{"compound": "diamond cubic Si", "system": "Zr at an interstitial site, charge +2, spin 1, about C3v symmetry, nucleus: Si with 4 Si at 2.33 to 2.36 Å, 4.85 Å from the atom with the most spin, mean of 3 alike", "method": "DD-PBE0 on HSE06 geometries", "remark": "the isotropic part lacks core polarization", "²⁹Si isotropic hyperfine coupling constant [MHz]": -10.3, "axial component b of the ²⁹Si hyperfine tensor (A∥ = a + 2b) [MHz]": -0.79}
{"compound": "beta-Si₃N₄", "system": "Y at the Si position, charge +1, spin 1, about Cs symmetry, nucleus: Si with 4 N at 1.69 to 1.78 Å, 1.78 Å from the atom with the most spin", "method": "HSE06", "remark": "the isotropic part lacks core polarization", "²⁹Si isotropic hyperfine coupling constant [MHz]": 17.7, "axial component b of the ²⁹Si hyperfine tensor (A∥ = a + 2b) [MHz]": -1.08}
{"compound": "quartz (SiO₂)", "space_group": "#154", "system": "complex of the O self-interstitial and Zr at the Si position, charge +2, spin 1, about C1 symmetry, nucleus: Si with 4 O at 1.56 to 1.91 Å, 2.76 Å from the atom with the most spin", "method": "HSE06", "remark": "the isotropic part lacks core polarization", "²⁹Si isotropic hyperfine coupling constant [MHz]": -10.6, "axial component b of the ²⁹Si hyperfine tensor (A∥ = a + 2b) [MHz]": -2.76}
{"compound": "4H-SiC", "system": "W at the Si position, 4H polytype, charge +1, spin 1/2, on the quasi-cubic site of Si, about Cs symmetry, nucleus: Si with 4 C at 1.87 to 1.90 Å, 3.09 Å from the atom with the most spin", "method": "DD-PBE0 on HSE06 geometries", "remark": "the isotropic part lacks core polarization", "²⁹Si isotropic hyperfine coupling constant [MHz]": -71.5, "axial component b of the ²⁹Si hyperfine tensor (A∥ = a + 2b) [MHz]": -3.88}